Simulation summary

When Hf-doped SnO2 (P42/mnm, 2.08% of Sn sites substituted, 5.7×10²⁰ cm⁻³) (periodic array of neutral dopants, at the undoped r2SCAN lattice, site symmetry mmm) is calculated with r2SCAN (remark: not checked against measurements), the mean nearest-neighbor distance of Hf is 2.071 Å, the shortest nearest-neighbor distance of Hf is 2.068 Å, the longest nearest-neighbor distance of Hf is 2.072 Å, the displacement of Hf from the lattice site is 0.00 Å and the mean nearest-neighbor distance of the replaced atom in the undoped host is 2.064 Å.